Compound & Space group & Functional & Colour parameter L* & a* (CIELAB colour) & CIE b* & Chroma (C*$_{ab}$) \\
\hline
PtCuAgAu & No. 99 & r²SCAN & 84 & 0.00 & 5 & 5 \\
ZrWGe & No. 62 & r²SCAN & 76 & -1 & 3 & 3 \\
BaYGa & No. 129 & r²SCAN & 77 & -1 & 1 & 2 \\
SrAg$_2$Au$_3$ & No. 191 & r²SCAN & 88 & -4 & 27 & 27 \\
Sc$_2$Co$_3$Pd & No. 194 & r²SCAN & 81 & 2 & 3 & 4 \\
Hf$_4$NiGe$_4$ & No. 12 & r²SCAN & 75 & 0.00 & 3 & 3 \\
Sr$_3$La$_3$YTe$_8$ & No. 166 & r2SCAN+rVV10 & 51 & 1 & -16 & 16 \\
AgIn3 & Pm-3m & r²SCAN & 94 & -1 & 2 & 2 \\
La$_2$AuSi & No. 11 & r²SCAN & 76 & 1 & 1 & 1 \\
Sn$_2$Bi & No. 69 & r2SCAN+rVV10 & 94 & 0.00 & 0.00 & 0.00 \\
Rh$_2$In$_5$ & No. 12 & r²SCAN & 78 & 2 & 3 & 4 \\
Cu$_2$Ag$_3$Au$_2$ & No. 65 & r²SCAN & 87 & 4 & 8 & 9 \\
PbY$_2$O$_2$ & No. 139 & r²SCAN & 70 & 29 & 31 & 42 \\
MgIn & No. 8 & r²SCAN & 95 & 0.00 & 0.00 & 0.00 \\
Mo$_2$RuB$_2$ & No. 58 & r²SCAN & 82 & 2 & 4 & 5 \\
TiRh$_2$Zn & No. 123 & r²SCAN & 76 & 3 & 1 & 3 \\
TiPd$_{14}$Cu & No. 123 & r²SCAN & 86 & 0.00 & 4 & 4 \\
La$_2$IrAg & No. 11 & r²SCAN & 76 & -1 & -2 & 3 \\
NaCl-type GdTe & - & r2SCAN+rVV10 & 61 & 19 & 32 & 37 \\
La$_3$Sb$_2$Se & No. 71 & r2SCAN+rVV10 & 64 & 0.00 & -2 & 2 \\
AuSb & Cm & r²SCAN & 93 & 0.00 & 0.00 & 1 \\
Fe$_5$B$_2$ & No. 65 & r²SCAN & 80 & -1 & 4 & 4 \\
Sr$_2$Ca$_3$Mg & No. 65 & r²SCAN & 87 & 0.00 & 9 & 9 \\
Ra$_4$SbBr$_4$ & No. 12 & r2SCAN+rVV10 & 45 & -8 & -2 & 8 \\